Computed values

Task: estimate the GGA-PBE result for neutral interstitial O in Ga2Al2N2AsP (P2, #3) (supercell of 32 atoms) (remark: doubtful).
Answer: density of states within about 0.4 eV of the Fermi energy 0.112 states/eV per atom